Calculated properties

Compound; Space group; System; Method; Remark; Result; measured
SiGe7; P-4m2, no. 115; +1.5% uniaxial strain along [001]; GFN1-xTB (tight binding); -; computed energy band gap 0.00 eV; -
Hf2ZrVN4; Pmmm, no. 47; at 12 GPa; HISS; -; mean atomic volume 10.8 Å³ per atom; -
Pd2AuTe6; P-31c, no. 163; -; r2SCAN+SOC; -; density of states within about 0.4 eV of the Fermi energy 0.512 states/eV per atom; -
InAl3N4; Pm, no. 6; -; HSE06@PBE; -; computed min. direct gap 3.328 eV; -
CaSn2S3; I4/mmm, no. 139; -; DFT-r2SCAN; -; CBM effective mass 0.12 m_e; -
HfSi4C4Sn; Cm, no. 8; +3% biaxial strain in the (001) plane; PET-MAD-S 1.6 (machine-learned potential); -; "energy difference ΔE with respect to the unstrained lattice 20.44 meV per atom; mean in-plane stress (negative in compression) 7.257 GPa"; -
B8P6SbAs; Amm2, no. 38; -2.4% uniaxial strain along [001]; GLLB-SC; -; computed min. direct gap 1.305 eV; -
Y2Ga2Ti2N; I4/mmm, no. 139; -; DFT-PBEsol; -; density of states within about 0.2 eV of the Fermi energy 0.950 states/eV per atom; -
Sn3Se5Te; R3; -; HSE06+D3(BJ); -; computed min. direct gap 1.153 eV; -
6H-SiC; -; +1.8% shear strain between [11-20] and [1-100]; DFT-HSE06; -; "computed min. direct gap 4.102 eV; harmonic mean of the directional hole effective masses 0.659 m_e; energy difference ΔE with respect to the unstrained lattice 2.141 meV per atom; σ_shear 3.712 GPa"; "unstrained SiC (6H, P63mc): hole mass = 1 m_e (single overall value); unstrained SiC (cubic, F-43m): smallest direct gap = 6.0 eV (300 K)"
Ba2Ag2TiSe4S; Cm, no. 8; -; PET-OMAD-S (machine-learned potential); -; lowest optical phonon frequency at Γ (imaginary shown as negative) -94.20 1/cm; -
MoOBr2; C2/m, no. 12; +3.6% biaxial strain in the (100) plane; DFT-HSE06; -; computed energy band gap 0.00 eV; -
TaCo2; Fd-3m; -0.75% biaxial strain in the (001) plane; EAM (force field); -; "energy difference ΔE with respect to the unstrained lattice 1.137 meV per atom; mean in-plane stress (negative in compression) -1.881 GPa"; -
InAlAs2; P3m1, no. 156; -1% biaxial strain in the (11-20) plane; DFT-r2SCAN; without LO-TO splitting; maximum zone-center phonon frequency (no LO-TO splitting) 357 1/cm; -
Pd4Al3Ga3; P2/c, no. 13; -; v2-sregTM; doubtful; density of states within about 0.4 eV of the Fermi energy 0.270 states/eV per atom; -
Ni2CuSn4; R-3m; -; PET-OMat-S (machine-learned potential); -; "elastic constant C44 44.04 GPa; isotropic Poisson ratio (VRH) 0.307; polycrystalline longitudinal sound velocity 4.116 km s⁻¹; speed of sound (shear waves, polycrystal) 2.171 km s⁻¹; θD from the mean sound velocity 269.8 K"; -